Computed values

Ce-Mn-Al compound Ce2Mn8Al9 (R-3m); r2SCAN; enthalpy of formation: -0.30 eV atom⁻¹
sodium copper iron sulfide (NaCuFe2S4) (Pc); r2SCAN; enthalpy of formation: -0.68 eV atom⁻¹